Calculated properties

| Formula | Space group | Case | Theory | Remark | Result |
|---|---|---|---|---|---|
| substrate-free ZrO2 film with a thickness of 5 cation layers, cut parallel to the (111) plane of the polar Pca21 crystal | - | polar axis along c, 1 NH3 adsorbed on each surface per 46 Å² cell | r2SCAN+rVV10 | not checked against measurements | polar displacement in the film's middle as a share of the bulk's (along the bulk's direction) 73 %; polar displacement of the cations relative to the anions in the film's middle (in-plane magnitude) 0.211 Å; polar displacement of the cations relative to the anions in the film's middle (toward the positive face) 0.067 Å |
| BF2(ads) → BF(ads) + F(ads) on the Mo(321) surface | - | - | r2SCAN+rVV10//rev-vdW-DF2 | the same calculation in rev-vdW-DF2 missed its lab check | activation barrier from the adsorbed reactant 0.04 eV |
| gas-phase reaction CoBr2 + SiH4 → CoHBr + SiH3Br | - | - | transition-state theory on CCSD(T)//PBE0-D3(BJ) | not checked against measurements; the saddle lies below the separated products; oxidative addition wasn't searched | log10 of the rate per molecule in s⁻¹ under 100 Pa of the co-reactant (200 °C) -4.6; log10 of the rate per molecule in s⁻¹ under 100 Pa of the co-reactant (300 °C) -3.1; log10 of the rate per molecule in s⁻¹ under 100 Pa of the co-reactant (400 °C) -2.0 |
| H2O* → OH* + H* on ethylbenzene-precovered Ru(0001) (1.3 molecules/nm²) | - | 1.59 nm² cell, PhEt: ethylbenzene | r2SCAN+rVV10//rev-vdW-DF2 | the same calculation in rev-vdW-DF2 missed its lab check on clean surfaces' barriers | activation barrier from the adsorbed reactant 0.62 eV; reverse activation barrier from the separately adsorbed products 1.19 eV |
| lone rhodium adatom on the graphene surface | - | - | PBEsol | the same calculation in r2SCAN+rVV10 missed its lab check on metal adatoms | adsorption energy from the free atom (negative if bound) -2.340 eV |
| pristine β-Si3N4(0001) | - | band of the antisymmetric C-H stretch of CH3 bonded to C (6 modes per cell) at the reacting site after the step Hf(NEtMe)4 → Hf(NEtMe)3* + NEtMe*, simulation cell of 1.5 nm² | r2SCAN+rVV10 | such values missed their lab check in r2SCAN+rVV10; the product may have lower forms | harmonic wavenumber of the band's lowest mode 3072 cm-1; harmonic wavenumber of the band's highest mode 3138 cm-1; harmonic wavenumber (as seen by a field normal to the surface) 3096 cm-1; harmonic wavenumber (as seen by a field parallel to the surface) 3081 cm-1 |
| fourth transition state in the aqueous cleavage of the Si-O bond of Si(CH2SiH3)(OH)2-OSiH3 (a cluster model of a low-k film or a silane's monolayer) by HF with H3O⁺ | - | 3 further explicit waters, etchant at 1 mol/L, its parts already together, associative path; at this point: H transfer | B3LYP-D4/C-PCM | - | Si-O distance (bond to the leaving group) 1.961 Å; magnitude of the imaginary frequency 403 cm-1 |
| a 5-layer stack of WS2 in AbA BcB AbA BcB AbA stacking | - | sites lettered from the bottom, anions in capitals | LDA | not checked against measurements; the LDA lacks long-range dispersion | interlayer binding energy (per interface) 12.10 meV/Å² |
| amorphous oxide with a metal composition of In:Ga:Zn = 5:1:3 | - | O atom (bonded to 2 In and 2 Zn; 3.68 Å from the defect) at interstitial H (charge +1; as a hydroxyl; nearest metals Zn at 2.4 Å, In at 2.6 Å, Ga at 2.6 Å, In at 2.8 Å and In at 3.1 Å) | HSE06 on r2SCAN geometries | such values missed their lab check; a learned potential made the glass; the sign means little, as η is near 1 | quadrupole coupling C_Q of ¹⁷O -1.74 MHz |
| amorphous In-Zn oxide (In:Zn = 1:2) | - | O atom (neighbours Zn at 1.94 Å (which has 4 O), Zn at 1.94 Å (4 O), Zn at 1.99 Å (4 O), In at 2.35 Å (6 O); 2.37 Å from the defect) with the most spin in its sphere at interstitial H (charge 0; as H on metal; nearest metals Zn at 1.8 Å, Zn at 2.0 Å, In at 2.2 Å, Zn at 3.1 Å and Zn at 3.1 Å) | LAK on r2SCAN geometries | a learned potential made the glass; the structure isn't a minimum in HSE06; this form is never the stable one in HSE06 | isotropic ¹⁷O hyperfine coupling -43.0 MHz; principal ¹⁷O hyperfine value (smallest in size) -11.0 MHz; principal ¹⁷O hyperfine value (middle in size) -12.0 MHz; principal ¹⁷O hyperfine value (largest in size) -107 MHz |
| HfO4Zr | Pc | Y–H defect pair (Y_{Hf}–H_{i}), polar orthorhombic phase, Hf and Zr in alternate (001) planes, charge 0, C1 symmetry, atom: the defect's H, with 1 O, 1 Zr and 1 Hf as neighbours | r²SCAN | - | distance H···O (to the nearest acceptor that the O-H faces) 1.97 Å; distance O···O (to the nearest acceptor that the O-H faces) 2.69 Å; angle O-H···O (to the nearest acceptor that the O-H faces) 129 degrees |
| zinc-blende ZnS(110), with one H2S for each top Zn, a third of them split into SH and H | - | etch step *Zn + *SH + HBr(g) → *Zn-Br + H2S(g) (HBr turning SH into H2S), cell area 1.22 nm² | ωB97M-V//r2SCAN+rVV10 | not checked against measurements; includes a rearrangement after desorption; the product is barely a minimum; the reference surface relaxed to a lower form | desorption energy of the gaseous product -0.53 eV |